Calculated properties

Task: estimate the r2SCAN+D3(BJ) result for face-centered cubic Ag.
Answer: DOS near EF (about ±0.2 eV) 0.258 states/eV per atom and Fermi-surface average of vF 14.71 10⁵ m/s